Simulation summary

Ru(0001) (clean surface), reaction Hf(NMe2)4 → C8H23HfN4* + H* (by C-H scission; Hf(NMe2)4 = tetrakis(dimethylamido)hafnium) at a full inhibitor layer of acetic acid (bound by AcOH → C2H3O2* + ½ H2; 7.6 per nm²), surface cell area 1.57 nm² by r2SCAN+rVV10 (remark: the inhibitors move aside, over an unknown barrier) → Bader charge of the reacting Ru atom at the transition state 0.07 e, Bader charge of the reacting C atom at the transition state 0.55 e, Bader charge of the reacting H atom at the transition state -0.14 e